According to PBEsol on HSE06 geometries, a Tc_Si center in quartz (SiO2) (P3_221) (charge +2, spin 1/2, about C2 symmetry, nucleus: O with 2 Si at 1.58 to 1.62 Å, 3.91 Å from the atom with the most spin, mean of 2 alike) has an isotropic ¹⁷O HFCC of -0.46 MHz, a uniaxial hyperfine constant b of the oxygen-17 nucleus (A∥ = a + 2b) of -0.67 MHz, an electric quadrupole interaction constant eQV_zz/h of O-17 of -5.19 MHz and a Voronoi spin population of the atom of 0.002 electrons.